When the Ti-Ni compound Ti2Ni3 in C2/m is calculated with MACE-MPA-0 (machine-learned potential) (remark: without LO-TO splitting), the highest-frequency Γ mode without LO–TO splitting is 236 cm⁻¹. We ran PBEsol on Cu4As (copper arsenide) in I4/m (-2.4% uniaxial deformation along [110]) (remark: without LO-TO splitting) and found that its highest-frequency Γ mode without LO–TO splitting is 216 cm⁻¹. We ran HSE06 on Y2Hf2O7 (yttrium hafnium oxide) in C2/m (remark: without LO-TO splitting) and found that its highest-frequency Γ mode without LO–TO splitting is 862 cm⁻¹. When the Na-Cu compound NaCu2 in Fd-3m is calculated with HSE06 (remark: without LO-TO splitting), the highest-frequency Γ mode without LO–TO splitting is 222 cm⁻¹. When In2Ga2As3Sb in Amm2 is calculated with HSE06 (remark: without LO-TO splitting), the highest-frequency Γ mode without LO–TO splitting is 237 cm⁻¹. We ran PBEsol on TaTiSn2C4 (tantalum titanium tin carbide) in P3m1 (remark: without LO-TO splitting) and found that its highest-frequency Γ mode without LO–TO splitting is 666 cm⁻¹. When MgCd2Hg2Se5 (magnesium cadmium mercury selenide) in I-4m2 (-1.2% uniaxial deformation along [110]) is calculated with MACE-MPA-0 (machine-learned potential) (remark: without LO-TO splitting), the highest-frequency Γ mode without LO–TO splitting is 272 cm⁻¹. We ran PET-MAD-S 1.6+D3(BJ) (machine-learned potential) on BSeF in R3m (remark: without LO-TO splitting) and found that its highest-frequency Γ mode without LO–TO splitting is 1168 cm⁻¹. We ran MACE-MPA-0 (machine-learned potential) on the Sr-Pd-Cu compound Sr2PdCu in R3m (remark: without LO-TO splitting) and found that its highest-frequency Γ mode without LO–TO splitting is 176 cm⁻¹. We ran PBEsol on Zn2Si (zinc silicide) in Immm (remark: without LO-TO splitting) and found that its highest-frequency Γ mode without LO–TO splitting is 187 cm⁻¹. We ran PET-OMat-S (machine-learned potential) on CdZn6S7 (cadmium zinc sulfide) in R3m ([11-20], [0001] shear strain component = +3.6%) (remark: without LO-TO splitting) and found that its highest-frequency Γ mode without LO–TO splitting is 332 cm⁻¹. When NaGaAs in C2/m (+2.25% shear strain between [001] and [010]) is calculated with HSE06 (remark: without LO-TO splitting), the highest-frequency Γ mode without LO–TO splitting is 266 cm⁻¹. When InGa2P3 (indium gallium phosphide) in Cmc21 (-1.2% (100) biaxial strain) is calculated with PBEsol (remark: without LO-TO splitting), the highest-frequency Γ mode without LO–TO splitting is 389 cm⁻¹. When VRhZn in P4/nmm is calculated with r2SCAN (remark: without LO-TO splitting), the highest-frequency Γ mode without LO–TO splitting is 339 cm⁻¹. We ran PBEsol on BaZnO2 (barium zinc oxide) in R-3m (pressure: 2 GPa) (remark: without LO-TO splitting) and found that its highest-frequency Γ mode without LO–TO splitting is 762 cm⁻¹. When MgSnN2 (magnesium tin nitride) in I-42d is calculated with r2SCAN (remark: without LO-TO splitting), the highest-frequency Γ mode without LO–TO splitting is 657 cm⁻¹. When Sr2OIBr in Ima2 (+1.5% (100) biaxial strain) is calculated with r2SCAN (remark: without LO-TO splitting), the highest-frequency Γ mode without LO–TO splitting is 474 cm⁻¹. We ran PBEsol on the Zr-Au-Ga compound ZrAuGa2 in P4/mmm (remark: without LO-TO splitting) and found that its highest-frequency Γ mode without LO–TO splitting is 227 cm⁻¹. We ran r2SCAN on LaRuGe2 (lanthanum ruthenium germanide) in R-3m (remark: without LO-TO splitting) and found that its highest-frequency Γ mode without LO–TO splitting is 219 cm⁻¹. When Ba4SiGeO8 in Pmn21 (at 8 GPa) is calculated with HSE06 (remark: without LO-TO splitting), the highest-frequency Γ mode without LO–TO splitting is 958 cm⁻¹. We ran r²SCAN+D3(BJ)-ATM on KRbH2F4 in I422 (pressure: 2 GPa) (remark: without LO-TO splitting) and found that its highest-frequency Γ mode without LO–TO splitting is 1424 cm⁻¹. We ran PBEsol on AlSbO4 in P21/c (remark: without LO-TO splitting) and found that its highest-frequency Γ mode without LO–TO splitting is 788 cm⁻¹. We ran r2SCAN on In2HfZn3 in P4/mmm (remark: without LO-TO splitting) and found that its highest-frequency Γ mode without LO–TO splitting is 140 cm⁻¹. We ran r2SCAN on ε-Ti2N in P42/mnm (under biaxial strain of -3% in the (110) plane, other dimensions fixed) (remark: without LO-TO splitting) and found that its highest-frequency Γ mode without LO–TO splitting is 728 cm⁻¹.